| compound | space group | case | functional | remark | result |
|---|---|---|---|---|---|
| InGaZnO4 in the amorphous state | - | O atom (bonded to 2 In and 2 Ga at 1.96 to 2.17 Å), no defects, quench #7 | r2SCAN with semicore states | such values missed their lab check; a learned potential made the glass | NQCC C_Q for ¹⁷O 1.36 MHz |
| aqueous [Mg(NO3)(H2O)5]⁺ | - | octahedral, singlet, ligand bound by 1 O; ligand, in any protonation state: nitrate | ωB97M-V/SMD//B3LYP-D4 with no outer waters | - | Wiberg bond index between Mg and the ligand O atom 0.10; smallest Wiberg bond order among the Mg–OH2 bonds 0.09; largest Mg–water Wiberg bond order 0.10 |
| SiC | No. 186 | cleavage along a (0001) plane decorated with H interstitials, 4H polytype, 24.4 H per nm² or 2 per primitive cell of the plane, neutral cell, cut between atomic planes 1.89 Å apart, with Si outermost on one side and C on the other, with H in the crystal before cleaving | r2SCAN | the guests by themselves already part the crystal | Bader charge on H (lower of 2 distinct values) -0.67 e; net Bader charge of hydrogen, the higher of its 2 different values 0.02 e; minimum H-C distance 1.101 angstrom; elongation along the sheet normal 3.12 angstrom; minimum H-Si distance 1.493 angstrom |
| bare ruthenium (0001) substrate | - | band of the twist of CH2 bonded to C and three Ru (mixed with the wag of CH2 bonded to C and three Ru; one mode per cell) at the reacting site before the step Et* + H* → C2H6 (earlier: C2H6 dissociates at a bond to H), cell area 1.0 nm² | rev-vdW-DF2 | such values missed their lab check in r2SCAN+rVV10 | vibrational frequency in the harmonic approximation 1330 cm⁻¹ |
| tetragonal (P42/nmc) ZrO2 with Ca on 3.12% of the cation sites and compensating vacancies on 1.56% of the O sites | - | clamped to the polar phase's (111) plane at +2% biaxial strain, in its own lowest orientation, one quasi-random Zr31CaO63 cell | r2SCAN+rVV10 | the tetragonal cell is distorted, and is tetragonal only on average | average dynamical charge of Ca, Born (transverse) 2.53 e; average dynamical charge of Zr, Born (transverse) 5.37 e; average dynamical charge of O, Born (transverse) -2.68 e |
| pristine (0001) facet of α-phase Al2O3 | - | N atom (bonded to 2 C and Si, and to Al of the surface) of intact adsorbed SiH3(NiPr2), surface coverage 0.73 nm⁻² | r2SCAN ΔSCF on r2SCAN+rVV10 geometries | not checked against measurements; at best metastable, as a reacted form is lower | ΔBE(N 1s) vs. N bonded to 2 C and Si in SiH3(NiPr2)(g) 0.96 eV; initial-state part of the N 1s shift (relative to N bonded to 2 C and Si in gaseous SiH3(NiPr2)) 2.05 eV; final-state (screening) part of the N 1s shift (relative to N bonded to 2 C and Si in gaseous SiH3(NiPr2)) -1.09 eV |
| gas-phase dissociative ionization e⁻ + GeMe3(OAc) → GeMe3⁺ + OAc + 2 e⁻ | - | - | ωB97M-V//ωB97X-D3(BJ) | not checked against measurements | thermodynamic energy threshold E_thr at 0 K 10.74 eV |
| Mo(CO)6 adsorbate on a clean MgO(100) substrate | - | non-dissociative adsorption, θ = 0.71 nm⁻² | r2SCAN+rVV10 | a bond of the surface opens | shortest bond from adsorbate O to surface Mg 2.11 angstrom; shortest bond from adsorbate C to surface O 1.24 angstrom; maximum adsorption-induced C–O bond length change 0.269 angstrom; maximum adsorption-induced Mo–C bond length change 0.235 angstrom |
| thermal ALD of Co on Co(0001) from CoCl2, then NH3, then H2 | - | doses: 10 Pa for 2 s then 100 Pa for 10 s then 100 Pa for 10 s, with 5 s purges | a mean-field microkinetic model on optB88-vdW//rev-vdW-DF2 (worse than guessing on published processes) | this model missed its lab check; growth may be false or begin too cold, as the functionals may put it too far downhill; no growth of Co, with solid CoCl2 favoured; that may be false, as this functional puts deposition too far uphill | net Co GPC at 100 °C 0.00 atoms/nm² |
| Si-centred dangling bond with mixed Si₂Ge back-bonding near SiO2 on Si-strained Si0.5Ge0.5(001) | - | 0.8 Å into the Si0.5Ge0.5 from interface 2, Fermi level at the VBM of Si0.5Ge0.5, against H2 molecules | r2SCAN | one site in one model; not checked against measurements | formation energy of the charge state 0 defect from the hydrogen-passivated site 1.06 eV; formation energy of the charge state -1 defect from the hydrogen-passivated site 1.26 eV |
| wurtzite ZnO with 4.17% Na and 4.17% Ga on the cation sublattice | - | fully relaxed, single Zn44Na2Ga2O48 SQS | r2SCAN+rVV10 | - | mean Born effective charge of Zn, ⊥ c 2.08 e; average cc component of the Born effective charge tensor of Zn 2.12 e; mean Born effective charge of Na, ⊥ c 1.01 e; average cc component of the Born effective charge tensor of Na 1.05 e; mean Born effective charge of Ga, ⊥ c 2.75 e; average cc component of the Born effective charge tensor of Ga 2.79 e |
| initially clean amorphous HfO2 with 2.5 O atoms per nm² replaced by S | - | 1.20 nm² surface cell | r2SCAN+rVV10 | a rebuilt layer, which a real surface needn't reach; from a provisional projection; one patch of a glass that a learned potential made | initial-state average ICOHP of the back bonds to O left unbroken, for surface Hf that gains 1 added S neighbors -4.59 eV; final-state average ICOHP of the unbroken back bonds to O of surface Hf atoms having 1 added S neighbors -5.11 eV |
| initially bare Ni(100), after adsorbing 8.3 H per nm² | - | 0.96 nm² cell | r2SCAN+rVV10 | from a provisional projection | back-bond strength as mean ICOHP before modification, Ni–Ni bonds that stay intact at surface Ni bonding to 2 added H -1.15 eV; mean ICOHP of the intact Ni–Ni back bonds after modification, for surface Ni bonded to 2 added H -0.97 eV |
| ZnBr adsorbed on W(110) | - | - | RPBE//rev-vdW-DF2 | the same calculation in rev-vdW-DF2 missed its lab check; some starts fell apart, so it may be short-lived | formation energy with Zn(s), HBr(g) and H2(g) as reference states -1.69 eV |
| the aqueous reaction SiF3(GeH3) + H2O2 → SiF3(OGeH3) + H2O | - | undissociated molecules at 1 mol/L in pure water, no explicit solvent | r2SCAN-D4/SMD//B3LYP-D4 | checked against only a few measurements | change in Gibbs energy on reaction at 25 °C -462.0 kJ mol⁻¹ |
| In2O3 in the amorphous state | - | In atom (bonded to 6 O; 3.60 Å from the defect) at an O vacancy (charge +2; the missing O was bonded to 3 In; nearest metals In at 2.2 Å, In at 2.4 Å, In at 2.6 Å, In at 3.2 Å and In at 3.6 Å) | HSE06 on r2SCAN geometries | such values missed their lab check, which had only other elements; a learned potential made the glass | ¹¹⁵In quadrupolar coupling constant C_Q 230 MHz |